| Formula | Space group | System | Theory | Remark | Result |
|---|---|---|---|---|---|
| zinc-blende GaP | F-43m | Cd on Ga's site next to Mg on Ga's site, in its lowest form at each charge | hybrid DFT (HSE06) | the pair may not be bound; not checked against measurements | relaxation volume at charge -2, Fermi level at the top of the valence band 16.3 Å³; relaxation volume of the defect with charge -2, electron chemical potential at the CBM 22.8 Å³; min. slope of formation energy vs. (001) biaxial tensile strain across orientational variants of the defect, q = -2, E_F = VBM -109 meV/%; biaxial strain coefficient of the defect formation energy ((001) plane, tensile positive), highest value over all orientations, charge state -2, Fermi energy at the valence-band edge -89 meV/%; dE_f/dε for uniaxial stress ∥ [110] (ε > 0 in tension, q = -2, E_F = E_VBM, min. over orientations) -54 meV/%; max ∂E_form/∂ε for [110] uniaxial stress, tension positive, maximum taken over orientations, charge state q = -2, ε_F = VBM -38 meV/% |
| amorphous In-Ga-Zn oxide (In:Ga:Zn = 1:2:1) | - | Ga atom (bonded to 4 O; 3.78 Å from the defect) at an O vacancy holding one H (charge +1; as H on metal; the missing O was bonded to 2 In, 1 Ga and 1 Zn; nearest metals Zn at 2.0 Å, In at 2.2 Å, In at 2.3 Å, Ga at 2.5 Å and In at 3.3 Å) | LAK on r2SCAN geometries | such values missed their lab check; a learned potential made the glass | gallium-71 quadrupolar coupling C_Q 13.4 MHz |
| reaction of the F⁻ anion with Ge(SiH3)3–OH (model compound for SiGe) that cleaves the Ge–O linkage in water | - | 3 added explicit waters, c(etchant) = 1 mol/L, along the associative path | ωB97M-V/C-PCM//B3LYP-D4 | this method missed its lab check | G(reactant complex) − G(separated reactants) at 25 °C 26.1 kJ mol⁻¹; free energy of intermediate 1 (adduct) at 25 °C with respect to the separated reactants 32.4 kJ mol⁻¹; Gibbs free energy of the second intermediate (adduct) relative to the separated reactants at 25 °C 68.4 kJ mol⁻¹; product-complex free energy at 25 °C, referenced to the free reactants 75.6 kJ mol⁻¹ |
| F on S's site in free-standing monolayer MoS2 (2H) under 4% biaxial tension | - | - | rev-vdW-DF2 | such values missed their lab check | (0/+1) level relative to the valence band maximum 0.39 eV; (0/+1) level's depth below the conduction band minimum 0.51 eV; ε(+1/0) vs. vacuum -5.55 eV |
| interstitial oxygen in low-density amorphous InGaZnO4 (5.53 g/cm³) | - | at a site where it sits at charge 0 as a peroxide ion, one O bonded to In at 2.29 and 2.29 Å, the other O to In at 2.12, 2.22 and 2.31 Å, E_F at the CBM, referenced to ½O2 | HSE06 (relaxed in HSE06) | a learned potential made the glass; not checked against measurements, and a related check on crystals missed; one site in one model; a lower form exists | E^f (q = -2) -1.24 eV |
| initially bare ZrN(100) with 1.2 N per nm² removed and 3 Cl put in place of each | - | 0.84 nm² surface cell | r2SCAN+rVV10 | - | no. of broken back bonds (whole cell) 0 |
| adsorbate-free Ni(100) | - | etch step CH3F(g) → CH3 (on 2 Ni) + F (on 2 Ni) (CH3F breaking its C-F bond), 0.96 nm² surface cell | rev-vdW-DF2//r2SCAN+rVV10 | not checked against measurements | initial-state adsorption energy E_ads (negative values indicate binding) -0.19 eV; ΔE_rxn (separated reactants → product) -1.24 eV |
| insertion SiH2I2(g) + SiHCl(g) → SiH2ClSiHI2(g) | - | - | CCSD(T)//ωB97X-D3(BJ) | - | ΔH_r(T = 298 K) -192.6 kJ mol⁻¹ |